Relaxed structures from a DFT study of the reaction N-H* + LaCp3 → N-La(C5H5)2* + CpH (first ligand exchange) on β-Si3N4(0001) with 6.0 NH2 and 6.0 NH per nm²

They can include metastable forms, forms that only their symmetry keeps from distorting, and reference structures, such as a clean host or a free molecule. Many lattices were held, and may come from another functional. Learned potentials proposed many of the starting structures, and made any amorphous part.

A slab (15 C, 60 H, 1 La, 69 N and 45 Si atoms), relaxed in r2SCAN+rVV10 with the first 60 atoms held:
190
Lattice="13.1581 0 0 -6.5791 11.3953 0 0 0 27.5" pbc="T T F"
H 10.907 0.976 6
H 6.859 1.361 6
H 1.971 1.461 6
H 4.328 4.775 6
H 0.28 5.159 6
H 8.55 5.26 6
H -2.251 8.573 6
H 6.859 8.958 6
H 1.971 9.058 6
H 4.546 1.866 6.36
H -0.657 2.727 6.36
H 9.269 3.005 6.359
H -2.033 5.664 6.36
H 5.922 6.525 6.36
H 2.689 6.803 6.359
H 4.546 9.463 6.36
H -0.657 10.323 6.36
H -3.89 10.602 6.359
N 8.772 0 7.197
Si 10.487 0.212 7.197
Si 7.731 1.379 7.197
Si 1.52 2.207 7.197
N -0.203 2.392 7.197
N 4.609 2.426 7.197
N 8.752 2.779 7.197
N 2.193 3.798 7.197
Si 3.908 4.011 7.197
Si 1.152 5.177 7.197
Si 8.099 6.006 7.197
N -1.97 6.225 7.197
N 6.376 6.191 7.197
N 2.173 6.577 7.197
N -4.386 7.597 7.197
Si -2.672 7.809 7.197
Si 7.731 8.975 7.197
Si 1.52 9.804 7.197
N -0.203 9.989 7.197
N 4.609 10.023 7.197
N -4.406 10.375 7.197
N 4.386 0 8.649
N 10.985 1.02 8.649
N 1.97 1.372 8.649
N 6.783 1.406 8.649
Si 5.059 1.591 8.649
Si -1.152 2.42 8.649
Si 9.251 3.586 8.649
N -2.193 3.799 8.649
N 4.406 4.818 8.649
N 0.203 5.205 8.649
N 8.549 5.171 8.649
Si -1.52 5.389 8.649
Si 5.427 6.218 8.649
Si 2.672 7.384 8.649
N 4.386 7.597 8.649
N -2.173 8.617 8.649
N 1.97 8.969 8.649
N 6.782 9.003 8.649
Si 5.059 9.188 8.649
Si -1.152 10.017 8.649
Si -3.908 11.183 8.649
Si 10.494 0.202 10.107
Si 7.737 1.384 10.097
Si 1.503 2.207 10.099
N -0.223 2.387 10.097
N 4.616 2.415 10.089
N 8.764 2.786 10.098
N 2.191 3.797 10.128
Si 3.911 3.999 10.1
Si 1.161 5.19 10.101
Si 8.087 6.009 10.101
N -1.963 6.211 10.094
N 6.362 6.19 10.094
N 2.182 6.593 10.096
N -4.386 7.598 10.128
Si -2.665 7.798 10.101
Si 7.739 8.988 10.098
Si 1.506 9.805 10.102
N -0.218 9.986 10.093
N 4.623 10.014 10.099
N -4.398 10.388 10.092
N 2.196 11.394 10.127
N 1.946 1.372 11.549
N 6.79 1.399 11.539
Si 5.073 1.586 11.547
N 4.403 4.811 11.549
N 10.981 1.004 11.574
Si -1.163 2.404 11.561
Si 9.247 3.601 11.553
N 0.217 5.218 11.553
N 8.544 5.18 11.555
Si -1.5 5.384 11.551
Si 5.412 6.21 11.553
Si 2.669 7.406 11.558
N -2.165 8.596 11.554
N 1.956 8.979 11.557
N 6.798 9.015 11.551
Si 5.08 9.193 11.564
Si -1.162 10.004 11.556
Si -3.912 11.196 11.554
N -2.194 11.394 11.645
N -2.19 3.798 11.653
N 4.389 7.606 11.654
N -0.155 2.42 12.95
N 4.546 2.462 12.914
N 8.716 2.732 12.928
N 6.419 6.203 12.935
N -2.012 6.251 12.933
N 2.168 6.535 12.939
N -0.161 10.003 12.941
N -4.404 10.314 12.932
Si 10.456 0.22 13.04
Si 7.697 1.359 13.015
Si 1.551 2.21 13.012
Si 3.89 4.036 13.014
Si 1.143 5.172 13.02
Si 8.111 6.01 13.011
Si -2.674 7.824 13.018
Si 7.732 8.949 13.01
Si 1.533 9.803 13.025
N 4.575 10.062 12.956
N 8.757 0.007 13.178
N 2.185 3.804 13.173
N -4.376 7.587 13.169
H 4.115 1.826 13.59
H -0.462 3.16 13.586
H 2.919 6.494 13.63
H 6.082 6.887 13.616
H 4.157 9.418 13.63
H -3.645 10.271 13.615
H -0.499 10.693 13.615
H -2.341 5.61 13.65
H 9.04 3.178 13.778
H 11.996 1.219 14.393
N 6.651 1.295 14.369
N 2.153 1.368 14.391
N 4.317 4.933 14.423
N 0.135 5.106 14.418
N -2.246 8.718 14.428
N 6.726 8.851 14.395
N 2.115 8.993 14.43
H 1.852 0.415 14.542
N 11.007 0.99 14.54
H 5.949 2.015 14.461
N 8.598 5.164 14.462
H 10.559 1.906 14.608
H 5.288 5.158 14.583
H -0.479 5.891 14.586
H 1.809 8.049 14.62
H -1.273 8.94 14.584
H 6.077 9.602 14.578
H 7.928 4.483 14.804
H 8.807 5.802 15.222
H 7.147 8.508 15.247
H 7.04 1.039 15.262
H 2.181 1.894 15.254
H 3.854 4.649 15.276
H 0.585 4.806 15.274
H -2.718 8.456 15.282
H 2.17 9.554 15.271
H 0.208 2.56 15.587
H 8.434 2.49 15.892
H 4.55 9.071 15.905
C -0.02 2.585 16.642
H 1.255 11.344 16.656
H -1.583 4.168 16.751
H 6.943 9.971 16.829
C 8.541 2.075 16.885
C 4.771 9.426 16.903
C 8.215 0.748 17.283
C -0.972 3.43 17.258
La 11.031 0.829 17.417
C 6.025 9.872 17.393
H 1.322 1.015 17.484
C 0.563 1.772 17.636
H 2.806 9.185 17.915
C 8.999 2.767 18.019
H 9.324 3.798 18.042
C 3.848 9.475 17.965
C -0.974 3.139 18.638
C 8.474 0.638 18.662
C 5.87 10.182 18.76
C -0.034 2.111 18.872
C 8.981 1.876 19.115
C 4.523 9.951 19.113
H 1.743 11.151 19.268
H -1.584 3.619 19.391
H 6.648 10.538 19.421
H 0.209 1.685 19.836
H 9.266 2.112 20.133
H 4.092 10.085 20.097

A slab (15 C, 60 H, 1 La, 69 N and 45 Si atoms), relaxed in r2SCAN+rVV10 with the first 60 atoms held:
190
Lattice="13.1581 0 0 -6.5791 11.3953 0 0 0 27.5" pbc="T T F"
H 10.907 0.976 6
H 6.859 1.361 6
H 1.971 1.461 6
H 4.328 4.775 6
H 0.28 5.159 6
H 8.55 5.26 6
H -2.251 8.573 6
H 6.859 8.958 6
H 1.971 9.058 6
H 4.546 1.866 6.36
H -0.657 2.727 6.36
H 9.269 3.005 6.359
H -2.033 5.664 6.36
H 5.922 6.525 6.36
H 2.689 6.803 6.359
H 4.546 9.463 6.36
H -0.657 10.323 6.36
H -3.89 10.602 6.359
N 8.772 0 7.197
Si 10.487 0.212 7.197
Si 7.731 1.379 7.197
Si 1.52 2.207 7.197
N -0.203 2.392 7.197
N 4.609 2.426 7.197
N 8.752 2.779 7.197
N 2.193 3.798 7.197
Si 3.908 4.011 7.197
Si 1.152 5.177 7.197
Si 8.099 6.006 7.197
N -1.97 6.225 7.197
N 6.376 6.191 7.197
N 2.173 6.577 7.197
N -4.386 7.597 7.197
Si -2.672 7.809 7.197
Si 7.731 8.975 7.197
Si 1.52 9.804 7.197
N -0.203 9.989 7.197
N 4.609 10.023 7.197
N -4.406 10.375 7.197
N 4.386 0 8.649
N 10.985 1.02 8.649
N 1.97 1.372 8.649
N 6.783 1.406 8.649
Si 5.059 1.591 8.649
Si -1.152 2.42 8.649
Si 9.251 3.586 8.649
N -2.193 3.799 8.649
N 4.406 4.818 8.649
N 0.203 5.205 8.649
N 8.549 5.171 8.649
Si -1.52 5.389 8.649
Si 5.427 6.218 8.649
Si 2.672 7.384 8.649
N 4.386 7.597 8.649
N -2.173 8.617 8.649
N 1.97 8.969 8.649
N 6.782 9.003 8.649
Si 5.059 9.188 8.649
Si -1.152 10.017 8.649
Si -3.908 11.183 8.649
Si 10.489 0.204 10.097
Si 7.738 1.39 10.102
Si 1.507 2.209 10.1
N -0.217 2.392 10.089
N 4.619 2.411 10.096
N 8.757 2.793 10.094
N 2.193 3.801 10.128
Si 3.914 3.996 10.101
Si 1.159 5.191 10.099
Si 8.085 6.007 10.101
N -1.964 6.211 10.092
N 6.36 6.192 10.094
N 2.179 6.596 10.097
N -4.385 7.597 10.129
Si -2.664 7.797 10.098
Si 7.739 8.985 10.101
Si 1.507 9.803 10.106
N -0.218 9.983 10.099
N 4.61 10.009 10.098
N -4.399 10.388 10.094
N 2.191 11.394 10.127
N 10.976 1.016 11.539
N 1.964 1.378 11.549
Si -1.163 2.411 11.548
N 0.214 5.224 11.548
N 6.798 1.413 11.557
Si 5.08 1.583 11.558
Si 9.244 3.602 11.556
N -2.195 3.8 11.646
N 4.41 4.8 11.553
N 8.528 5.175 11.554
Si -1.507 5.387 11.554
Si 5.413 6.204 11.552
Si 2.662 7.402 11.561
N -2.171 8.598 11.551
N 1.957 8.98 11.573
N 6.793 9.005 11.555
Si 5.074 9.183 11.553
Si -1.158 9.998 11.563
Si -3.907 11.2 11.552
N 4.383 7.595 11.655
N -2.187 11.389 11.652
N -0.142 2.426 12.915
N 4.575 2.451 12.938
N 8.743 2.736 12.941
N 6.42 6.216 12.933
N -2.023 6.256 12.932
N 2.171 6.52 12.949
N 4.588 10.079 12.928
N -4.414 10.331 12.935
Si 10.486 0.252 13.015
Si 7.722 1.368 13.025
Si 1.549 2.208 13.014
Si 3.906 4.02 13.019
Si 1.136 5.147 13.011
Si 8.113 6.003 13.018
Si -2.694 7.824 13.01
Si 7.728 8.965 13.011
Si 1.54 9.828 13.039
N -0.153 10.001 12.955
N 8.785 0.01 13.177
N 2.201 3.801 13.172
N 8.759 7.595 13.17
H 4.166 1.821 13.63
H 9.508 2.683 13.616
H -0.479 3.115 13.592
H -2.439 5.622 13.616
H 2.967 6.412 13.583
H 6.034 6.829 13.648
H -3.653 10.282 13.615
H -0.502 10.684 13.63
H 4.773 9.56 13.777
N 10.948 1.191 14.37
N 6.73 1.269 14.431
N 2.113 1.392 14.424
N 4.354 4.928 14.415
N 0.105 5.041 14.389
N 8.675 5.185 14.428
H 1.642 7.992 14.383
N -2.275 8.742 14.396
H 11.924 1.432 14.471
H -0.568 5.779 14.545
N 1.93 8.963 14.538
N 6.751 8.959 14.46
H 1.824 0.439 14.587
H 6.069 2.009 14.622
H 8.377 4.232 14.584
H 5.341 5.074 14.577
H -1.3 8.929 14.58
H 2.947 8.9 14.614
H 6.465 9.876 14.786
H 0.547 4.749 15.25
H 7.218 8.488 15.227
H -2.783 8.551 15.248
H 7.189 0.94 15.271
H 10.524 0.98 15.26
H 2.098 1.938 15.276
H 3.873 4.692 15.274
H 8.673 5.726 15.282
H 2.106 6.136 15.557
H 4.514 10.44 15.891
H -1.001 10.513 15.925
C 2.248 6.31 16.613
H 9.199 0.825 16.69
H 4.401 6.868 16.717
H -1.414 7.981 16.82
C -0.801 10.134 16.919
C 4.107 10.541 16.888
C 3.459 6.704 17.227
C 9.704 0.087 17.304
C -1.039 8.819 17.394
La 1.785 9.003 17.415
H 0.221 5.926 17.461
C 1.257 6.202 17.611
H 6.553 0.549 17.95
H 5.215 8.986 18.017
C 4.486 9.784 18.01
C -0.295 10.897 17.989
C 3.215 6.838 18.61
C 2.909 11.295 18.683
C 1.856 6.536 18.847
C -0.69 8.782 18.76
C -0.217 10.061 19.127
C 3.73 10.232 19.116
H 8.804 0.466 19.3
H 3.939 7.118 19.362
H -0.769 7.922 19.412
H 1.369 6.53 19.814
H 3.797 9.853 20.128
H 0.116 10.356 20.114

A slab (15 C, 60 H, 1 La, 69 N and 45 Si atoms), relaxed in r2SCAN+rVV10 with the first 60 atoms held:
190
Lattice="13.1581 0 0 -6.5791 11.3953 0 0 0 27.5" pbc="T T F"
H 10.907 0.976 6
H 6.859 1.361 6
H 1.971 1.461 6
H 4.328 4.775 6
H 0.28 5.159 6
H 8.55 5.26 6
H -2.251 8.573 6
H 6.859 8.958 6
H 1.971 9.058 6
H 4.546 1.866 6.36
H -0.657 2.727 6.36
H 9.268 3.005 6.359
H -2.033 5.664 6.36
H 5.922 6.525 6.36
H 2.69 6.803 6.359
H 4.546 9.463 6.36
H -0.657 10.323 6.36
H -3.89 10.602 6.359
N 8.772 0 7.197
Si 10.487 0.212 7.197
Si 7.731 1.378 7.197
Si 1.52 2.207 7.197
N -0.203 2.392 7.197
N 4.609 2.426 7.197
N 8.752 2.779 7.197
N 2.193 3.798 7.197
Si 3.908 4.011 7.197
Si 1.152 5.177 7.197
Si 8.099 6.006 7.197
N -1.97 6.225 7.197
N 6.376 6.19 7.197
N 2.173 6.577 7.197
N -4.386 7.597 7.197
Si -2.672 7.809 7.197
Si 7.731 8.975 7.197
Si 1.52 9.804 7.197
N -0.203 9.989 7.197
N 4.609 10.023 7.197
N -4.406 10.375 7.197
N 4.386 0 8.649
N 10.985 1.02 8.649
N 1.97 1.372 8.649
N 6.782 1.406 8.649
Si 5.059 1.591 8.649
Si -1.152 2.42 8.649
Si 9.251 3.586 8.649
N -2.193 3.798 8.649
N 4.406 4.818 8.649
N 0.203 5.205 8.649
N 8.549 5.171 8.649
Si -1.52 5.39 8.649
Si 5.427 6.218 8.649
Si 2.672 7.384 8.649
N 4.386 7.597 8.649
N -2.173 8.617 8.649
N 1.97 8.969 8.649
N 6.782 9.003 8.649
Si 5.059 9.188 8.649
Si -1.152 10.017 8.649
Si -3.908 11.183 8.649
N 8.771 -0.001 10.131
Si 10.49 0.206 10.101
Si 7.739 1.39 10.101
Si 1.505 2.209 10.1
N -0.219 2.393 10.091
N 4.616 2.41 10.091
N 8.76 2.793 10.094
N 2.191 3.801 10.131
Si 3.912 3.995 10.099
Si 1.157 5.192 10.103
Si 8.086 6.007 10.101
N -1.961 6.212 10.095
N 6.361 6.191 10.093
N 2.179 6.596 10.099
N -4.384 7.596 10.129
Si -2.663 7.797 10.099
Si 7.738 8.984 10.101
Si 1.508 9.803 10.107
N -0.217 9.984 10.098
N 4.609 10.009 10.098
N -4.401 10.388 10.093
N 10.977 1.015 11.548
N 1.959 1.376 11.549
Si 5.076 1.577 11.548
N 4.414 4.796 11.549
Si 5.414 6.202 11.549
N 6.796 1.417 11.554
Si -1.164 2.412 11.552
Si 9.247 3.602 11.556
N -2.192 3.805 11.65
N 0.216 5.231 11.559
N 8.528 5.174 11.554
Si -1.505 5.393 11.561
Si 2.666 7.402 11.563
N 4.385 7.591 11.649
N -2.167 8.599 11.551
N 1.955 8.98 11.575
N 6.792 9.003 11.554
Si 5.073 9.18 11.551
Si -1.157 9.999 11.562
Si -3.911 11.198 11.552
N -2.19 11.385 11.646
N -0.142 2.435 12.919
N 4.549 2.435 12.921
N 8.752 2.73 12.939
N 6.421 6.216 12.93
N -2.024 6.26 12.946
N 4.575 10.067 12.924
N -4.42 10.332 12.935
Si 10.491 0.243 13.027
Si 7.719 1.371 13.022
Si 1.548 2.212 13.012
Si 3.908 4.012 13.01
Si 1.147 5.154 13.02
Si 8.113 6.001 13.018
N 2.185 6.519 12.953
Si -2.698 7.833 13.01
Si 7.725 8.963 13.012
Si 1.54 9.828 13.042
N -0.153 10.015 12.956
N 8.785 0.014 13.189
N 2.203 3.801 13.176
N 8.758 7.593 13.166
H 4.12 1.806 13.602
H 9.511 2.691 13.62
H -0.471 3.129 13.595
H -2.473 5.626 13.61
H 2.971 6.413 13.599
H 6.038 6.833 13.642
H -3.653 10.26 13.61
H -0.489 10.716 13.622
H 4.815 9.578 13.778
N 10.999 1.128 14.395
N 6.686 1.306 14.401
N 2.111 1.387 14.419
N 4.382 4.899 14.401
N 0.129 5.059 14.406
N 8.676 5.183 14.426
H 1.669 7.978 14.372
N -2.301 8.794 14.38
H 11.962 1.422 14.459
H 5.99 2.038 14.465
H 5.367 5.075 14.538
H -0.598 5.752 14.512
H -1.328 9.037 14.503
N 1.943 8.955 14.53
N 6.744 8.958 14.455
H 1.836 0.425 14.559
H 8.374 4.233 14.589
H 2.962 8.908 14.584
H 6.466 9.872 14.796
H 7.167 8.446 15.221
H 10.546 1.039 15.291
H 7.139 1.16 15.292
H 2.081 1.92 15.277
H 3.94 4.646 15.274
H 0.58 4.849 15.286
H 8.686 5.723 15.281
H -2.701 8.481 15.256
H 4.405 7.375 15.478
H 8.815 0.365 15.708
H -0.727 7.351 15.84
H 2.501 5.719 16.42
C 4.091 7.287 16.511
H -1.302 9.856 16.674
C 8.956 0.21 16.77
C -0.619 7.727 16.848
H 4.529 11.019 16.882
C 3.113 6.39 17.011
C -0.921 9.045 17.284
La 1.896 8.913 17.384
C 3.581 11.178 17.38
H 6.923 0.562 17.617
C 4.627 7.996 17.603
H 5.397 8.755 17.554
C 7.959 0.281 17.765
H 0.157 5.96 17.947
C -0.149 6.997 17.954
C 3.059 6.543 18.412
C -0.633 9.116 18.66
C 3.981 7.547 18.778
C 3.322 10.98 18.753
C 1.963 11.282 18.989
H 2.418 5.997 19.091
C -0.138 7.859 19.074
H -0.763 9.986 19.291
H 4.041 10.662 19.496
H 4.186 7.885 19.786
H 1.464 11.241 19.949
H 0.157 7.592 20.081

A slab (10 C, 54 H, 1 La, 69 N and 45 Si atoms), relaxed in r2SCAN+rVV10 with the first 60 atoms held:
179
Lattice="13.1581 0 0 -6.5791 11.3953 0 0 0 27.5" pbc="T T F"
H 10.907 0.976 6
H 6.859 1.361 6
H 1.971 1.461 6
H 4.328 4.775 6
H 0.28 5.159 6
H 8.55 5.26 6
H -2.251 8.573 6
H 6.859 8.958 6
H 1.971 9.058 6
H 4.546 1.866 6.36
H -0.657 2.727 6.36
H 9.269 3.005 6.359
H -2.033 5.664 6.36
H 5.922 6.525 6.36
H 2.689 6.803 6.359
H 4.546 9.463 6.36
H -0.657 10.323 6.36
H -3.89 10.602 6.359
N 8.772 0 7.197
Si 10.487 0.212 7.197
Si 7.731 1.379 7.197
Si 1.52 2.207 7.197
N -0.203 2.392 7.197
N 4.609 2.426 7.197
N 8.752 2.779 7.197
N 2.193 3.798 7.197
Si 3.908 4.011 7.197
Si 1.152 5.177 7.197
Si 8.099 6.006 7.197
N -1.97 6.225 7.197
N 6.376 6.191 7.197
N 2.173 6.577 7.197
N -4.386 7.597 7.197
Si -2.672 7.809 7.197
Si 7.731 8.975 7.197
Si 1.52 9.804 7.197
N -0.203 9.989 7.197
N 4.609 10.023 7.197
N -4.406 10.375 7.197
N 4.386 0 8.649
N 10.985 1.02 8.649
N 1.97 1.372 8.649
N 6.783 1.406 8.649
Si 5.059 1.591 8.649
Si -1.152 2.42 8.649
Si 9.251 3.586 8.649
N -2.193 3.799 8.649
N 4.406 4.818 8.649
N 0.203 5.205 8.649
N 8.549 5.171 8.649
Si -1.52 5.389 8.649
Si 5.427 6.218 8.649
Si 2.672 7.384 8.649
N 4.386 7.597 8.649
N -2.173 8.617 8.649
N 1.97 8.969 8.649
N 6.782 9.003 8.649
Si 5.059 9.188 8.649
Si -1.152 10.017 8.649
Si -3.908 11.183 8.649
N 8.777 0.002 10.123
Si 10.497 0.2 10.1
Si 7.743 1.389 10.098
Si 1.506 2.211 10.097
N -0.219 2.385 10.098
N 4.612 2.414 10.092
N 8.76 2.794 10.096
N 2.19 3.799 10.124
Si 3.907 4.004 10.096
Si 1.155 5.189 10.108
Si 8.084 6.007 10.102
N -1.964 6.208 10.096
N 6.359 6.19 10.095
N 2.18 6.591 10.095
N 8.769 7.598 10.129
Si -2.668 7.792 10.1
Si 7.736 8.989 10.104
Si 1.508 9.808 10.098
N -0.218 9.986 10.093
N 4.619 10.01 10.094
N -4.404 10.395 10.098
N 6.796 1.398 11.549
Si 5.078 1.571 11.534
N 4.393 4.813 11.544
Si -1.169 9.994 11.547
N 10.992 1 11.556
N 1.97 1.39 11.554
Si -1.156 2.405 11.566
Si 9.249 3.606 11.558
N 0.218 5.211 11.558
N 8.534 5.178 11.556
Si -1.497 5.386 11.562
Si 5.413 6.207 11.555
Si 2.665 7.406 11.55
N 4.386 7.6 11.65
N -2.179 8.597 11.553
N 1.956 8.983 11.551
N 6.794 9.023 11.559
Si 5.075 9.185 11.557
Si -3.916 11.2 11.561
N -2.195 11.384 11.639
N -2.188 3.795 11.659
N 4.58 2.455 12.898
N 8.738 2.73 12.936
N 6.421 6.211 12.936
N -2.012 6.258 12.938
N 2.14 6.552 12.927
N -0.169 9.999 12.933
N 4.553 10.049 12.937
Si 10.46 0.224 13.011
Si 7.724 1.361 13.01
Si 1.558 2.244 13.002
N -0.141 2.411 12.956
Si 3.912 4.016 13.008
Si 8.119 6.013 13.02
Si -2.684 7.823 13.02
Si 7.717 8.97 13.027
Si 1.524 9.799 13.014
N -4.421 10.346 12.954
Si 1.105 5.193 13.067
N 2.207 3.836 13.171
N -4.391 7.607 13.179
N 2.177 11.386 13.168
H 9.503 2.659 13.613
H -0.452 3.138 13.61
H -2.383 5.628 13.649
H 6.079 6.875 13.632
H 4.158 9.409 13.626
H -3.67 10.295 13.644
H -0.554 10.612 13.647
H 2.708 6.764 13.737
H 4.785 1.962 13.757
N 10.877 1.155 14.388
N 8.681 5.185 14.427
N -2.25 8.729 14.433
N 6.71 8.887 14.429
N 2.052 8.978 14.442
N 6.74 1.347 14.452
H 11.838 1.449 14.482
N 4.478 4.601 14.521
H 5.473 4.811 14.53
N 0.269 5.048 14.527
H 2.993 1.349 14.61
N 1.997 1.547 14.554
H 8.413 4.221 14.561
H -1.261 8.856 14.6
H 6.05 9.637 14.58
H 1.528 0.667 14.747
H -0.477 5.717 14.683
H 1.591 8.111 14.686
H 6.423 2.252 14.784
H 4.001 5.38 14.956
H 7.198 0.87 15.22
H 10.485 0.881 15.279
H 8.644 5.71 15.29
H -2.711 8.398 15.272
H 7.19 8.642 15.286
H 2.151 9.562 15.262
H 3.401 7.061 15.793
H 11.351 3.098 16.025
H -0.245 0.894 16.138
La 1.521 3.941 16.211
C 2.984 6.496 16.62
C -0.236 1.728 16.825
C -1.065 2.869 16.778
H 0.942 7.379 16.818
C 1.704 6.704 17.187
H 4.675 5.192 17.265
C 3.666 5.551 17.422
C -0.739 3.684 17.885
C 0.601 1.839 17.961
H -1.208 4.628 18.133
H 1.334 1.109 18.284
C 1.601 5.896 18.333
C 2.808 5.174 18.474
C 0.277 3.038 18.624
H 0.748 5.845 18.995
H 3.047 4.478 19.269
H 0.728 3.398 19.538

A slab (10 C, 54 H, 1 La, 69 N and 45 Si atoms), relaxed in r2SCAN+rVV10 with the first 60 atoms held:
179
Lattice="13.1581 0 0 -6.5791 11.3953 0 0 0 27.5" pbc="T T F"
H 10.907 0.976 6
H 6.859 1.361 6
H 1.971 1.461 6
H 4.328 4.775 6
H 0.28 5.159 6
H 8.55 5.26 6
H -2.251 8.573 6
H 6.859 8.958 6
H 1.971 9.058 6
H 4.546 1.866 6.36
H -0.657 2.727 6.36
H 9.269 3.005 6.359
H -2.033 5.664 6.36
H 5.922 6.525 6.36
H 2.689 6.803 6.359
H 4.546 9.463 6.36
H -0.657 10.323 6.36
H -3.89 10.602 6.359
N 8.772 0 7.197
Si 10.487 0.212 7.197
Si 7.731 1.379 7.197
Si 1.52 2.207 7.197
N -0.203 2.392 7.197
N 4.609 2.426 7.197
N 8.752 2.779 7.197
N 2.193 3.798 7.197
Si 3.908 4.011 7.197
Si 1.152 5.177 7.197
Si 8.099 6.006 7.197
N -1.97 6.225 7.197
N 6.376 6.191 7.197
N 2.173 6.577 7.197
N -4.386 7.597 7.197
Si -2.672 7.809 7.197
Si 7.731 8.975 7.197
Si 1.52 9.804 7.197
N -0.203 9.989 7.197
N 4.609 10.023 7.197
N -4.406 10.375 7.197
N 4.386 0 8.649
N 10.985 1.02 8.649
N 1.97 1.372 8.649
N 6.783 1.406 8.649
Si 5.059 1.591 8.649
Si -1.152 2.42 8.649
Si 9.251 3.586 8.649
N -2.193 3.799 8.649
N 4.406 4.818 8.649
N 0.203 5.205 8.649
N 8.549 5.171 8.649
Si -1.52 5.389 8.649
Si 5.427 6.218 8.649
Si 2.672 7.384 8.649
N 4.386 7.597 8.649
N -2.173 8.617 8.649
N 1.97 8.969 8.649
N 6.782 9.003 8.649
Si 5.059 9.188 8.649
Si -1.152 10.017 8.649
Si -3.908 11.183 8.649
N 8.777 0.002 10.125
Si 10.497 0.2 10.099
Si 7.743 1.389 10.098
Si 1.507 2.211 10.098
N -0.219 2.386 10.098
N 4.611 2.414 10.092
N 8.759 2.794 10.096
N 2.191 3.799 10.127
Si 3.908 4.004 10.097
Si 1.155 5.189 10.108
Si 8.084 6.007 10.102
N -1.964 6.208 10.096
N 6.359 6.19 10.095
N 2.18 6.591 10.095
N 8.769 7.598 10.129
Si -2.668 7.792 10.1
Si 7.736 8.989 10.104
Si 1.508 9.808 10.098
N -0.218 9.987 10.093
N 4.619 10.01 10.094
N -4.405 10.395 10.098
N 6.794 1.399 11.549
Si 5.076 1.57 11.534
N 4.395 4.813 11.545
Si 2.665 7.406 11.55
Si -1.169 9.994 11.547
N 10.992 1 11.555
N 1.969 1.39 11.556
Si -1.157 2.405 11.565
Si 9.249 3.606 11.557
N 0.218 5.212 11.558
N 8.534 5.178 11.556
Si -1.497 5.386 11.562
Si 5.413 6.207 11.555
N 4.386 7.6 11.649
N -2.178 8.597 11.553
N 1.955 8.982 11.55
N 6.794 9.024 11.559
Si 5.075 9.186 11.556
Si -3.916 11.201 11.561
N -2.195 11.384 11.638
N -2.189 3.795 11.66
N 4.574 2.452 12.897
N 8.738 2.73 12.936
N 6.422 6.215 12.936
N -2.013 6.258 12.937
N 2.143 6.551 12.926
N -0.17 9.998 12.933
N 4.551 10.048 12.936
Si 10.458 0.223 13.009
Si 7.722 1.362 13.009
Si 1.557 2.244 13.004
N -0.142 2.415 12.955
Si 3.913 4.016 13.01
Si 8.12 6.014 13.02
Si -2.684 7.824 13.02
Si 7.718 8.971 13.027
Si 1.523 9.798 13.014
N -4.42 10.346 12.954
Si 1.106 5.194 13.067
N 2.207 3.836 13.178
N -4.391 7.608 13.18
N 2.175 11.386 13.168
H 9.502 2.657 13.611
H -0.454 3.143 13.608
H -2.385 5.628 13.648
H 6.083 6.885 13.627
H 4.153 9.409 13.623
H -3.668 10.294 13.643
H -0.555 10.611 13.647
H 2.727 6.748 13.729
H 4.787 1.962 13.756
N 10.877 1.154 14.382
N 8.684 5.186 14.426
N -2.249 8.728 14.434
N 6.71 8.889 14.428
N 2.057 8.977 14.439
N 6.738 1.349 14.452
H 11.838 1.448 14.471
N 4.491 4.609 14.514
H 5.478 4.851 14.505
N 0.262 5.054 14.523
H 2.981 1.349 14.623
N 1.985 1.544 14.558
H 8.412 4.221 14.556
H -1.259 8.853 14.6
H 6.044 9.636 14.573
H 1.517 0.661 14.741
H -0.481 5.728 14.67
H 1.604 8.104 14.678
H 6.424 2.254 14.784
H 3.995 5.363 14.97
H 7.198 0.872 15.219
H 10.489 0.883 15.276
H 8.638 5.709 15.29
H -2.709 8.393 15.272
H 7.193 8.655 15.286
H 2.147 9.56 15.262
H 3.408 7.03 15.804
H 11.328 3.108 15.957
H -0.283 0.896 16.152
La 1.489 3.938 16.214
C 2.979 6.469 16.628
C -1.109 2.889 16.733
C -0.288 1.744 16.823
H 0.946 7.377 16.81
C 1.698 6.694 17.185
H 4.65 5.146 17.289
C 3.644 5.517 17.436
C -0.804 3.724 17.831
C 0.521 1.872 17.977
H -1.272 4.676 18.049
H 1.241 1.145 18.333
C 1.577 5.891 18.333
C 2.774 5.152 18.484
C 0.188 3.085 18.607
H 0.719 5.853 18.988
H 2.997 4.456 19.282
H 0.619 3.46 19.525
